Calculated properties

DFT-r2SCAN gives a regular Si-Si bond with added 2 F near the interface of SiO2 on Si(001) (0.2 Å into the amorphous SiO2 from interface 2) (remark: one site in one model; shallow levels aren't counted) a stable charge across the gap of Si of 0.00 e. DFT-r2SCAN predicts that near-interface O vacancy in Si$_{4}$O$_{5}$N$_{2}$/Si(001) (at a depth of 0.3 Å in amorphous Si$_{4}$O$_{5}$N$_{2}$ from interface 1) (remark: one site in one model; shallow levels aren't counted) has a stable charge across the gap of Si of 0.00 e. DFT-HSE06 gives near-interface V_O in a HfO$_{2}$/SiO$_{2}$/Si(001) heterostructure (2.2 Å deep in a-SiO$_{2}$ on the lower Si(001) face, interface 4, 2 Si neighbours) (remark: one site in one model; shallow levels aren't counted) a stable charge across the gap of Si of 0.00 e.